r2SCAN+D4 predicts that strontium iron arsenide in I4/mmm, no. 139 (remark: the same as without the splitting, since it is a metal in r²SCAN+D4) has a highest Γ phonon frequency (with NAC) of 261 cm^-1.
r2SCANh gives zircon-type holmium(III) phosphate a highest Γ phonon frequency (with NAC) of 1208 cm^-1.